Computed values

Formula  Symmetry  Theory  Result
ZnAlGeN3  Pna2_1, orthorhombic  DFT (r2SCAN)  volume 11.0 A^3/atom
KSrTiOsO6  F-43m, cubic  r²SCAN+U  calculated energy gap 0.00 eV
La2NbAg  P4/nmm  DFT (PBEsol)  heat of formation 0.02 eV per atom
Ti2Nb7MoTe12S4(10-11) surface  P-6m2, hexagonal  DFT (r2SCAN)  surface energy σ 0.65 J m-2
MnVN  P4/nmm, tetragonal  DFT (r2SCAN)  volume 10.3 A^3/atom
Mn4CoAu  P4_2/mmc, tetragonal  DFT (r2SCAN)  maximum magnetic moment on an individual atom 3.87 μB; μ_0M 0.00 T; magnitude of the spin polarization at the Fermi level 0.00 %; energetic preference for ferromagnetism over the lowest-lying alternative ordering -179 meV per magnetic atom
FePtSi2  P2_1/m, monoclinic  DFT (r2SCAN)  magnetic moment 0.00 μ_B/atom
WPt3  I4/mmm, tetragonal  DFT (r2SCAN)  incompressibility 309 GPa